DFT results

According to r2SCAN+rVV10, the band of the Si-H stretch of SiH bonded to three C (one mode per cell) at the reacting site before the step SiH3(g) + H* → SiH4(g) (at a surface Si atom) on H-covered 4H-SiC(0001) (1.0 nm² cell) (remark: not checked against measurements) has an infrared intensity (per cell, field normal to the surface) of 17 km/mol.

At the ωB97M-V/SMD//B3LYP-D4 level, water attack facilitated by H<sub>3</sub>PO<sub>4</sub>(aq) on the SiN_x model cluster Si(NH<sub>2</sub>)(OH)<sub>2</sub>-NH<sub>2</sub> with rupture of the Si–N bond (3 further explicit waters, etchant at 1 mol/L, associative path) (remark: this method missed its lab check) shows an electronic energy of the reactant complex relative to the separated reactants of -77.2 kJ/mol, an electronic energy of the first transition state relative to the separated reactants (Si-O forms) of -70.2 kJ/mol, an electronic energy of the first intermediate relative to the separated reactants (adduct) of -92.9 kJ/mol, an electronic energy of the second transition state relative to the separated reactants (H transfer) of -80.5 kJ/mol, an electronic energy of the second intermediate relative to the separated reactants (adduct) of -89.1 kJ/mol and an electronic energy of the third transition state relative to the separated reactants (2 H transfers) of -71.8 kJ/mol.

According to detailed balance with unit sticking on RPBE//rev-vdW-DF2, CH3C(CH2)OH adsorbed on Ir(211) (remark: the same calculation in rev-vdW-DF2 missed its lab check on binding energies) has a log10 of the desorption rate constant in s⁻¹ (200 °C) of 7.8, a log10 of the desorption rate constant in s⁻¹ (300 °C) of 9.5 and a log10 of the desorption rate constant in s⁻¹ (400 °C) of 10.7.

At the RPBE//r2SCAN+rVV10 level, the reaction SiH2Cl* → SiH2* + Cl* (decomposition of an adsorbed fragment; the group's Cl moves to a surface Si atom that is three or more bonds from its site, and its Si atom bonds to a surface Si atom that is two bonds from its site) at the two atoms of one dimer (Ge-SiH2Cl and Ge-Cl) on otherwise clean Si(001)-(2×1) surface (2.36 nm² cell) (remark: not checked against measurements; a state with two lone dangling bonds may have a lower, spin-polarized form) shows a reaction energy of -0.31 eV.

According to LDA, silicon-doped HfO<sub>2</sub> in the polar Pca2_1 phase, Si on 6.25% of cation sites (stress-free, one quasi-random Hf30Si2O64 cell, single domain, axis 1 the long one and 3 along the polarization as counted from fluorite) (remark: not checked against measurements; uncertain, as one strain is very soft) has a piezoelectric constant d33 of -2.8 pm/V, a piezoelectric constant d31 of -4.2 pm/V, a piezoelectric constant d32 of -1.4 pm/V, a piezoelectric constant d15 of -7.0 pm/V and a piezoelectric constant d24 of 12.6 pm/V.

According to PBEsol ΔSCF on r2SCAN+rVV10 geometries, a surface Al atom (bonded to 3 O, and to C of the adsorbate; 0.4 Å above the adsorbate-free surface's top heavy atom) beside reacted GaEt3 (split into C4H10Ga (on Al and O) and C2H5 (on Al)) on clean α-Al<sub>2</sub>O<sub>3</sub>(0001) (coverage 0.73 per nm²) (remark: its lab check passed, but had no case like this; other products may be lower) has a core-level Al 2p3/2 binding-energy shift (relative to the substrate's own line) of 0.01 eV.

According to transition-state theory on HSE06//r2SCAN+rVV10 with r2SCAN+rVV10's prefactor, an individual tungsten atom on otherwise adsorbate-free silicon (100) with rows of buckled dimers forming a p(2×2) structure (remark: the same calculation in r2SCAN+rVV10 missed its lab check on barriers; it lies within the top layers, so is no ordinary adatom; assumes that the spin changes freely along the path) has a rate per path of hopping in the easiest direction (25 °C) of 9.6e-16 s⁻¹, a rate per path of hopping in the easiest direction (100 °C) of 4.2e-10 s⁻¹, a rate per path of hopping in the easiest direction (250 °C) of 0.0011 s⁻¹ and a rate per path of hopping in the easiest direction (400 °C) of 4.2 s⁻¹.

At the PBEsol level, LaIrGe<sub>3</sub> (I4mm, No. 107) (r2SCAN structure) shows a mean Fermi velocity of 5.97 ×10⁵ m/s.